DFT results

A Ga atom (with a share of the trapped electrons; neighbours O at 1.90, 1.92 and 1.96 Å; nearest metal In at 2.70 Å; 2.69 Å from the defect) at interstitial H (charge -1; as a hydroxyl; nearest metals Zn at 2.4 Å, Zn at 2.4 Å, Ga at 2.7 Å, In at 3.0 Å and Zn at 3.4 Å) in low-density a-InGaZnO4 (ρ = 5.24 g/cm³) was studied in r2SCAN ΔSCF (remark: not checked against measurements; a learned potential made the glass; metals trap two of the electrons, and in HSE06 such forms are almost never as stable as charge +1; includes a lasting rearrangement of the glass; without the cell's charged background, about 0.2 eV higher per unit of positive charge), where its Ga 2p core-level binding energy shift relative to the Ga average in the defect-free film equals -0.42 eV.
A Ga atom (bonded to 4 N at 1.93 to 1.95 Å; 2.4 Å from the defect's centre; 6.1 Å into the GaN from the interface at the Ga face (0001) of GaN) at interstitial H (charge +1; 5.4 Å into the GaN from the interface at the N face (000-1) of GaN) in a stack of fully strained Al0.25Ga0.75N on (0001) GaN was studied in r2SCAN ΔSCF on HSE06 geometries (remark: atoms' shifts narrowly missed their lab check; one small model of the interface; the alloy is an ordered stand-in), where its ΔE_B(Ga 2p) relative to the same atom in the defect-free system equals 0.39 eV.
A Ga atom (neighbours O at 1.88, 1.91, 2.04 and 2.07 Å; H at 1.59 Å; nearest metal Ga at 2.90 Å; 1.58 Å from the defect) at an O vacancy holding one H (charge -1; as H on metal; the missing O was bonded to 3 Ga; nearest metals Ga at 1.5 Å, Ga at 1.7 Å, Ga at 1.9 Å, Ga at 3.3 Å and Ga at 3.5 Å) in amorphous gallium-zinc oxide (5:1 Ga:Zn) was studied in HSE06 ΔSCF on r2SCAN geometries (remark: not checked against measurements; a learned potential made the glass; metals trap two of the electrons, and in HSE06 such forms are almost never as stable as charge +1; without the cell's charged background, about 0.2 eV higher per unit of positive charge), where its Ga 2p core-level binding energy shift relative to the Ga average in the defect-free film equals -0.37 eV.
The Ga self-interstitial (Ga_{i}) in wurtzite GaN in No. 186 (charge +3, atom: Ga with 6 N at 1.95 to 2.49 Å and 6 Ga at 2.41 to 2.58 Å, part of the defect) was studied in HSE06 ΔSCF on r2SCAN geometries (remark: such values missed their lab check, which had only other elements), where its Ga 2p core-level binding energy shift from the defect-free crystal equals 2.98 eV.
A Ga atom (with a share of the trapped electrons; neighbours O at 1.91, 1.92 and 1.93 Å; nearest metal Ga at 2.46 Å; 1.52 Å from the defect) at an O vacancy (charge 0; the missing O was bonded to 3 Ga; nearest metals Ga at 1.5 Å, Ga at 1.6 Å, Ga at 2.2 Å, Ga at 3.5 Å and Ga at 3.9 Å) in amorphous In-Ga oxide (In:Ga = 1:5) was studied in HSE06 ΔSCF on r2SCAN geometries (remark: not checked against measurements; a learned potential made the glass), where its Ga 2p core-level binding energy shift relative to the Ga average in the defect-free film equals -0.65 eV.
Within HSE06 ΔSCF on r2SCAN geometries, a C–N defect pair (CO–NO) in monoclinic Ga2O3 (charge +1, on the O site with 3 Ga at 1.84 to 1.94 Å, atom: Ga with 3 O at 1.82 to 1.88 Å and 1 C at 1.96 Å, 2.0 Å from the defect) (remark: such values missed their lab check, which had only other elements) is found to have a Ga 2p core-level shift relative to the same site in the perfect crystal of -0.14 eV and a ΔE_B(Ga 2p) relative to the perfect-crystal Ga site average of -0.09 eV.
Within LAK ΔSCF on r2SCAN geometries, a Ga atom (neighbours O at 1.84, 1.87 and 1.88 Å; H at 1.56 Å; nearest metal Zn at 2.94 Å; 1.56 Å from the defect) at interstitial H (charge -1; as H on metal; nearest metals Ga at 1.6 Å, Ga at 2.4 Å, In at 2.4 Å, Zn at 2.5 Å and Zn at 3.2 Å) in amorphous phase of In-Ga-Zn-O with 1:1:2 cation stoichiometry (remark: not checked against measurements; a learned potential made the glass; usually not the lowest form at this charge; without the cell's charged background, about 0.2 eV higher per unit of positive charge) is found to have a Ga 2p core-level binding energy shift relative to the Ga average in the defect-free film of -0.36 eV.
A Ga atom (neighbours O at 1.84, 1.87 and 1.94 Å; H at 1.61 Å; nearest metal Ga at 2.96 Å; 1.61 Å from the defect) at an O vacancy holding one H (charge +1; as H on metal; the missing O was bonded to 1 In and 2 Ga; nearest metals Ga at 1.7 Å, In at 2.0 Å, Ga at 2.8 Å, Ga at 2.9 Å and Ga at 3.3 Å) in amorphous phase of In-Ga-Zn-O with 2:3:1 cation stoichiometry was studied in r2SCAN ΔSCF (remark: not checked against measurements; a learned potential made the glass; without the cell's charged background, about 0.2 eV higher per unit of positive charge), where its Ga 2p core-level binding energy shift relative to the Ga average in the defect-free film equals 0.18 eV.